Within PET-OMat-S+D3(BJ) (machine-learned potential), CH3N3O2Se (space group P-1) (at 8 GPa) is found to have a mean atomic volume of 9 Å3/atom.
the sodium indium bismuth iodide Na2InBiI6 (space group R3) (-0.5% biaxial strain in the (0001) plane) was studied in PBEsol, where its mean atomic volume equals 40 Å3/atom.
the magnesium lanthanum yttrium oxide Mg2La3YO8 (space group Amm2) was studied in MACE-MPA-0 (machine-learned potential), where its mean atomic volume equals 13 Å3/atom.
Ga5Sb3As2 (space group C2) was studied in SevenNet-0 (machine-learned potential), where its mean atomic volume equals 27 Å3/atom.